First-principles data

At the DFT-r2SCAN level, normal spinel magnesium indium oxide shows a mean Bader charge on magnesium atoms of 1.76 e, a mean Bader charge on indium atoms of 1.92 e and a mean Bader charge on oxygen atoms of -1.40 e.
At the DFT-r2SCAN level, Sc2MgPt4Ga in R-3m shows a mean Bader charge on scandium atoms of 1.69 e, a mean Bader charge on magnesium atoms of 1.62 e, a mean Bader charge on platinum atoms of -1.40 e and a mean Bader charge on gallium atoms of 0.62 e.
According to DFT-r2SCAN, KTbCr2O8 in P212121 has a mean Bader charge on potassium atoms of 0.90 e, a mean Bader charge on terbium atoms of 2.31 e, a mean Bader charge on chromium atoms of 2.20 e and a mean Bader charge on oxygen atoms of -0.95 e.
According to DFT-r2SCAN, MgV2Te2O10 in P-1 has a mean Bader charge on magnesium atoms of 1.78 e, a mean Bader charge on vanadium atoms of 2.33 e, a mean Bader charge on tellurium atoms of 2.47 e and a mean Bader charge on oxygen atoms of -1.14 e.
According to r²SCAN+rVV10, Sr2Pt3AgBi4 in P-4m2 has a mean Bader charge on strontium atoms of 1.45 e, a mean Bader charge on platinum atoms of -1.11 e, a mean Bader charge on silver atoms of -0.22 e and a mean Bader charge on bismuth atoms of 0.16 e.
At the DFT-r2SCAN level, Ti4Sb2AsP in P-3m1 shows a mean Bader charge on titanium atoms of 1.39 e, a mean Bader charge on antimony atoms of -1.09 e, a mean Bader charge on arsenic atoms of -1.60 e and a mean Bader charge on phosphorus atoms of -1.76 e.
According to DFT-r2SCAN, VAu8 in I4/mmm has a mean Bader charge on vanadium atoms of 1.28 e and a mean Bader charge on gold atoms of -0.16 e.
According to DFT-r2SCAN, ScZr3N in P21/c has a mean Bader charge on scandium atoms of 1.07 e, a mean Bader charge on zirconium atoms of 0.30 e and a mean Bader charge on nitrogen atoms of -1.96 e.
According to DFT-r2SCAN, Ti2FeNiPt2Ga2 in P-4m2 has a mean Bader charge on titanium atoms of 1.48 e, a mean Bader charge on iron atoms of -0.09 e, a mean Bader charge on nickel atoms of -0.38 e, a mean Bader charge on platinum atoms of -1.58 e and a mean Bader charge on gallium atoms of 0.33 e.
According to DFT-r2SCAN, CaRh3ZnSi in P-6m2 has a mean Bader charge on calcium atoms of 1.45 e, a mean Bader charge on rhodium atoms of -0.81 e, a mean Bader charge on zinc atoms of 0.21 e and a mean Bader charge on silicon atoms of 0.78 e.
At the DFT-r2SCAN level, FeRu2Ir6 in C2/m shows a mean Bader charge on iron atoms of 0.76 e, a mean Bader charge on ruthenium atoms of 0.24 e and a mean Bader charge on iridium atoms of -0.20 e.
According to r²SCAN+rVV10, BaScAs in P4/nmm has a mean Bader charge on barium atoms of 0.93 e, a mean Bader charge on scandium atoms of 1.24 e and a mean Bader charge on arsenic atoms of -2.17 e.